Simulation summary

At the r²SCAN level, Cr7Al45 in C2/m shows a ΔEf of -0.09 eV per atom.